When Y3Ge2 in No. 127 is calculated with optB86b-vdW, the states at Fermi level is 0.89 per eV per atom.
We ran r²SCAN+rVV10 on ordered SiTe0.5Se0.5 in No. 6 and found that its states at Fermi level is 0.048 per eV per atom.